compound  space group  theory  bulk resistivity at room temperature [μΩ·cm]
Sc2LaAl9  R-3m  r2SCAN  31
Ti2GaAl3  Cmmm  PBEsol  18